First-principles data

With PET-OMAD-S (machine-learned potential), we obtain for RbNa2Sc3Te6 (space group Cm) (remark: without LO-TO splitting) a highest phonon wavenumber at q = 0 (without LO–TO splitting) of 244 cm⁻¹.